Computed values

NiAlGe (F-43m) (+1.6% uniaxial strain along [110]) was studied in SevenNet-l3i5 (machine-learned potential), where its E_strain equals 1.022 meV per atom and its σ_uniaxial (tensile > 0) equals 1.417 GPa.